| Compound | Space group | Case | Method | Remark | Result | observed |
|---|---|---|---|---|---|---|
| trigonal W3Nb3Al2C4 | P3m1, trigonal | - | PBE | doubtful: it includes the strain energy of another functional's geometry | formation energy -0.3 eV per atom | - |
| ScBiSb2Se2Te4 | - | 2D slab, -1.5% uniaxial strain along the shortest lattice vector | PBE | - | transverse strain in the plane 0.338 % | - |
| tetragonal TiNbN2 | P4/mmm, tetragonal | - | r2SCAN | doubtful: it includes the strain energy of another functional's geometry | formation energy -1.6 eV per atom | - |
| orthorhombic Mn2Fe3 | Fmmm, orthorhombic | - | MEAM (force field) | - | volume 12 Å³ per atom | - |
| hexagonal InY6Li | P-6m2, hexagonal | fixed CaY6Li cell | PBE | - | elastic constant C33 48.32 GPa; elastic constant C44 15.01 GPa | - |
| cubic BaSrHf2O6 | Fm-3m, cubic | - | WC | - | formation energy -3.4 eV per atom | - |
| monoclinic ScInN2 | C2/m, monoclinic | strained +0.75% in shear between [001] and [010] | LDA | - | energy relative to the unstrained cell 0.243 meV/atom; shear stress 0.890 GPa | - |
| hexagonal CrNbVN3 | P-62m, hexagonal | - | PBE | - | density of states within about 0.4 eV of the Fermi level 0.367 states/eV per atom; spin polarisation near the Fermi level 28.12 %; largest spin moment on one atom 1.140 μB; energy relative to the P-6 order -5.045 meV/atom | - |
| RuPtCu2Al8 | C222 | - | TPSS | - | density of states within about 0.4 eV of the Fermi level 0.424 states/eV per atom | - |
| monoclinic In3Cu5O4 | Cm, monoclinic | under biaxial strain of -1% in the (010) plane | PBEsol | - | volume 15 Å³ per atom | - |
| Ga3P2As | P3m1 | on the lattice of In3P2As | GFN1-xTB (tight binding) | without LO-TO splitting | highest zone-center phonon frequency 259 cm⁻¹ | - |
| In3Ga4AlP8 | Pm | - | PBE | - | hole mass (harmonic mean over directions) 0.187 m_e | - |
| rhombohedral CdV2SnO6 | R3, rhombohedral | - | PET-OMat-S (machine-learned potential) | - | lowest optical phonon at the zone centre (negative if imaginary) -237.7 cm⁻¹ | - |
| hexagonal Mn2AlBi3 | P-6m2, hexagonal | at a pressure of 9 GPa | r2SCAN | - | density of states within about 0.2 eV of the Fermi level 0.581 states/eV per atom; spin polarisation near the Fermi level -8.02 %; largest spin moment on one atom 3.391 μB | - |
| cubic ScPtSb | F-43m, cubic | fixed ScNiSb cell | PBE | - | calculated band gap 0.8 eV | - |
| half-Heusler MnNiSb | F-43m | - | PBE | - | density 7.578 g/cm³; mean distance to the nearest neighbour 2.559 Å; lattice constant a 5.909 Å; mean distance from the Ni site to its 8 nearest neighbours 2.559 Å | density = 7530 kg/m³, or 7.53 g/cm³ (C1_b half-Heusler), a = 5.92 Å (C1_b half-Heusler) |
| orthorhombic In2GaAlSb4 | Pmm2, orthorhombic | ε_[010] = -1.5%, uniaxial | r2SCAN | - | lattice constant a 4.494 Å; lattice constant b 8.849 Å; lattice constant c 6.406 Å; density 5.301 g/cm³; mean distance to the nearest neighbour 2.710 Å; shortest distance from Al to its first shell of neighbours 2.686 Å | - |
| monoclinic YAl3O6 | C2/m, monoclinic | under biaxial strain of -2.4% in the (001) plane | GLLB-SC | - | mean electron effective mass 0.46 electron masses | - |
| cubic OsSi | P2_13, cubic | fixed FeSi cell | r2SCAN | - | calculated band gap 0.4 eV | unstrained OsSi (cubic, P213): band gap = 0.34 eV |
| monoclinic ZrF4 | P2/c, monoclinic | - | GLLB-SC | - | calculated smallest direct gap 10.12 eV | - |
| trigonal SnGeSe4 | P-3m1, trigonal | - | LDA | - | calculated band gap 0.0 eV | - |
| orthorhombic PbCdSeTe | Amm2, orthorhombic | - | PBEsol | - | longest distance from Pb to its first shell of neighbours 3.244 Å | - |
| Hf4TiSnS12 | - | 2D slab | PBEsol | - | electron affinity 5.8 eV | - |
| C11b NbSi2 | - | - | PBE | without LO-TO splitting | highest zone-center phonon frequency 328 cm⁻¹ | - |
| hexagonal WMoTe4 | P-6m2, hexagonal | under biaxial strain of -1.5% in the (0001) plane | rev-vdW-DF2 | - | strain normal to the (0001) plane 0.766 % | - |
| NbSSe | - | sheet, +3% uniaxial strain in its plane, at right angles to a shortest lattice vector | LDA | - | density of states within about 0.2 eV of the Fermi level 0.901 states/eV per atom; energy relative to the unstrained cell 7.776 meV/atom; uniaxial stress, positive in tension 2.702 N/m | - |
| orthorhombic NbW | Cmmm, orthorhombic | - | PW91 | - | density of states at the Fermi level 0.599 states/eV per atom; mean Fermi velocity 7.882 10⁵ m/s | - |
| CaCu5-type LaNi5 | P6/mmm | +1.6% biaxial strain in the (0001) plane | PW91 | - | density of states within about 0.2 eV of the Fermi level 0.995 states/eV per atom; spin polarisation near the Fermi level -31.88 %; largest spin moment on one atom 0.328 μB | - |
| rhombohedral NaSbSe2 | R-3m, rhombohedral | - | SevenNet-0 (machine-learned potential) | - | elastic constant C44 17.28 GPa; Poisson's ratio (Hill average) 0.303; longitudinal speed of sound in a polycrystal 3.561 km/s; transverse speed of sound in a polycrystal 1.892 km/s; elastic Debye temperature 210.8 K | - |
| tetragonal Zn3SeTe2 | I-4m2, tetragonal | - | PBEsol | doubtful | mean electronic relative permittivity 8.677 | - |
| Ge3S2Te | I4/mmm | - | PBE | - | formation energy -0.1 eV per atom | - |
| CaZrO3 | Cm | - | HSE06@PBE | - | calculated band gap 4.9 eV | - |